Simulation summary

r²SCAN predicts that a N dopant on a C site (site 3 of 5) in rhombohedral W2TiSi2C5 (space group R3m, rhombohedral) (1 in every 20 substituted) has a lattice constant a of 3.142 Å, a lattice constant c of 41.48 Å, a mean distance from the doped site to its 4 nearest neighbours of 2.020 Å and a change in volume per atom of -0.492 %.
r²SCAN gives a Ca dopant on a Sn site in L12 Ni3Sn (space group Pm-3m, cubic) (1 in every 8 substituted) a lattice constant a of 3.701 Å, a mean distance from the doped site to its 12 nearest neighbours of 2.679 Å and a change in volume per atom of 1.061 %.
HSE gives tetragonal Ti2Au (space group I4/mmm, tetragonal) a density of states within about 0.4 eV of the Fermi level of 0.391 states/eV per atom.
GGA-PBEsol gives a neutral Si vacancy defect in tetragonal Fe5Al4Si (space group P4/mmm, tetragonal) (cell size N_atoms = 40) (remark: doubtful) a density of states within about 0.4 eV of the Fermi level of 1.079 states/eV per atom, a spin polarisation near the Fermi level of -55.99 %, a net spin moment of the cell of 14.34 μB and a largest spin moment on one atom of 0.854 μB.
rev-vdW-DF2 gives a neutral Bi antisite on the Pt site (site 4 of 4) in tetragonal Pt9Sn2Bi (space group P4/mmm, tetragonal) (cell size N_atoms = 24) a density of states within about 0.4 eV of the Fermi level of 0.544 states/eV per atom.
GGA-PBEsol gives a (101)-oriented film of Nb5Ga3 (thickness ≈ 11 Å) a calculated band gap of 0.00 eV.
r²SCAN predicts that a Pb dopant on a Sb site (site 1 of 3) in orthorhombic Ba2AgZn3Sb4 (space group C222, orthorhombic) (1 in every 12 substituted) has a substitution energy of 0.32 eV.
GGA-PBEsol predicts that orthorhombic Zr10Ga2Cd3In (space group Fmm2, orthorhombic) has a density of states within about 0.4 eV of the Fermi level of 1.179 states/eV per atom and an energy of mixing from Zr5GaCd2 and Zr5GaIn2 in the I4/mcm structure of -0.203 meV/atom.
PET-MAD-S 1.6 (machine-learned potential) predicts that a neutral Au vacancy defect in hexagonal Hf4AuGeN2 (space group P-6m2, hexagonal) (relative to the pure elements, supercell of 32 atoms) has a formation energy of 1.96 eV.
GGA-PBEsol predicts that trigonal Cs2SrMnBr6 (space group P-3m1, trigonal) has a shear modulus (Hill average) of 5.49 GPa, a Young's modulus (Hill average) of 13.81 GPa, an elastic constant C11 of 19.48 GPa, an elastic constant C12 of 6.41 GPa, an elastic constant C13 of 2.43 GPa and an elastic constant C33 of 23.95 GPa.
GGA-PBEsol gives the monoclinic Sc6SeS5(010) surface (space group C2/m, monoclinic) (film 5.5 angstroms in thickness) a surface energy of 1.21 J/m².
GGA-PBEsol gives neutral interstitial H in pyrite-type SnN2 (Sn-rich limit, 24-atom supercell) a formation energy of 2.34 eV.
mBEEF predicts that a Hf dopant on a Sc site (next to 6 S) in cubic ordered ScSe0.25S0.75 (space group Pm-3m, cubic) (1 in every 16 substituted) (remark: doubtful) has a substitution energy of 1.71 eV.
HISS gives the trigonal RbNaPb2As2(11-20) surface (space group P3m1, trigonal) (film 4.3 angstroms in thickness) an ionization energy of 3.25 eV.
r²SCAN+SOC predicts that rhombohedral Sn2Si5C6Ge (space group R3m, rhombohedral) has a density of states within about 0.4 eV of the Fermi level of 0.084 states/eV per atom.
r²SCAN gives an Ir dopant on a Co site in cubic ZrCo4Au (space group F-43m, cubic) (1 in every 16 substituted) a substitution energy of -0.47 eV.
PBEsol+D3(BJ) predicts that the (101) facet of cassiterite (stannic oxide) (film 8.0 angstroms in thickness) has an ionization energy of 6.99 eV. Experiment gives SnO2 (P42/mnm) an ionisation energy of 8.6 eV.
MACE-MPA-0 (machine-learned potential) gives the trigonal Na2ThAs2(10-11) surface (space group P-3m1, trigonal) (film 13.7 angstroms in thickness) a surface energy of 1.06 J/m².
GGA-PBEsol predicts that a neutral Al vacancy defect in hexagonal NbMoAlC (space group P63mc, hexagonal) (cell size N_atoms = 32) has a density of states within about 0.4 eV of the Fermi level of 0.452 states/eV per atom.
HSE gives the monoclinic ordered In2S1.5Se1.5(100) surface (space group C2, monoclinic) (film 9.8 angstroms in thickness) an electron affinity of 4.77 eV.
r²SCAN predicts that hexagonal Hf2NbB6 (space group P6/mmm, hexagonal) has an elastic constant C33 of 439.2 GPa, an elastic constant C44 of 253.2 GPa, a Poisson's ratio (Hill average) of 0.167, a longitudinal speed of sound in a polycrystal of 7.694 km/s, a transverse speed of sound in a polycrystal of 4.864 km/s and an elastic Debye temperature of 748.9 K.
r²SCAN+rVV10 gives rhombohedral Cs4HgP2 (space group R-3m, rhombohedral) a calculated widest gap near the Fermi level of 0.930 eV and a calculated gap between filled and empty levels of 0.930 eV.
RPA@r²SCAN gives beta-molybdenum disilicide a formation energy of -0.40 eV per atom. As measured, MoSi2 (phase not stated) has a formation enthalpy of -31.4 kcal/mol (298 K, listed as formation energy).
GGA-PBEsol gives the tetragonal IrPtNi3Al5(110) surface (space group P4mm, tetragonal) (film 4.1 angstroms in thickness) a work function of 4.87 eV.
HSEsol predicts that the rhombohedral Pb3Sn2Se2Te3(11-20) surface (space group R3m, rhombohedral) (film 8.8 angstroms in thickness) has a calculated smallest direct gap of 1.232 eV.
PBEsol+DMFT predicts that the monoclinic NiCo2Se4(001) surface (film 10.5 angstroms in thickness) has a largest lasting moment of a d shell in the paramagnet of 0.539 μB, a largest instantaneous moment of a d shell of 1.536 μB and a mass enhancement of the quasiparticles of 1.514.
rMS-RPBEl gives a Ge dopant on an In site in cubic Y6In2N (space group Fm-3m, cubic) (1 in every 8 substituted) a density of states within about 0.4 eV of the Fermi level of 0.757 states/eV per atom.
r²SCAN gives a Ni dopant on an In site (site 1 of 3) in rhombohedral In7Te10 (space group R32, rhombohedral) (1 in every 14 substituted) (remark: doubtful: the moment doesn't fit the electron count, so bands are partly filled on this k-mesh) a calculated widest gap near the Fermi level of 0.689 eV and a calculated gap between filled and empty levels of 0.000 eV.
r²SCAN-L gives a Mg dopant on a Ti site (12-fold site) in tetragonal Ti5Se4 (space group I4/m, tetragonal) (1 in every 15 substituted) a density of states within about 0.4 eV of the Fermi level of 0.750 states/eV per atom.
GGA-PBEsol predicts that orthorhombic Cr3PtAu4 (space group Cmmm, orthorhombic) (remark: not the ground state; doubtful: it relaxed to a cell whose proportions differ from the given one's by over 8%) has a magnetic moment of 1.49 μB per atom.
DFT-LDA predicts that the orthorhombic Ti2AgAl3(010) surface (space group Cmmm, orthorhombic) (film 6.2 angstroms in thickness) (remark: doubtful: it includes the strain energy of another functional's geometry) has a surface energy of 2.14 J/m².
DFT-LDA gives a Mn dopant on a Cd site in stannite Cu2CdGeTe4 (1 in every 5 substituted) (remark: doubtful: it includes the strain energy of another functional's geometry) a substitution energy of 1.43 eV.